With HSE06 on r²SCAN geometries, we obtain for a Zn atom (bonded to 4 O; 4.00 Å from the defect) at an O vacancy (charge +2; the missing O was bonded to 1 In, 1 Ga and 2 Zn; nearest metals Zn at 1.9 Å, Ga at 2.1 Å, Zn at 2.5 Å, In at 3.0 Å and Ga at 3.1 Å) in am-InGaZnO4 (remark: such values missed their lab check; a learned potential made the glass) a quadrupole coupling C_Q of ⁶⁷Zn of 13.4 MHz.